The reaction O-[C4H12NSi]* + Ru(dmpd)2 → O-Ru(dmpd)* + [C4H12NSi]dmpd (Ru(dmpd)2 = bis(2,4-dimethylpentadienyl)ruthenium) at a full inhibitor layer of bis(dimethylamino)dimethylsilane (bound by SiMe2(NMe2)2 + H* → SiC4H12N* + C2H7N; 2.1 per nm²), less one molecule per cell, on amorphous SiO2 with 4.1 OH per nm² (1.45 nm² cell, gas at 10 Pa) was studied in transition-state theory on r2SCAN+rVV10 (remark: not checked against measurements; from a constrained structure, not a true saddle; one patch of a glass that a learned potential made; the final products' energy is unknown; the reference layer relaxed to a lower form; the slab has a lower form; with estimated vibrations), where its log10 of net reaction events per site per second at 150 °C, disregarding competing reactions equals -48.3, its log10 of net reaction events per site per second at 250 °C, disregarding competing reactions equals -39.3 and its log10 of net reaction events per site per second at 350 °C, disregarding competing reactions equals -33.2.